Computed values

| Formula | Space group | Theory | Remark | Mixing energy relative to Ru2NiCuAl4 and W2NiCuAl4 in the Pmmm structure [meV/atom] |
|---|---|---|---|---|
| Ru3WNi2Cu2Al8 | Fmmm, orthorhombic | hybrid DFT (HSE06) | doubtful: it includes the strain energy of another functional's geometry | 90.11 |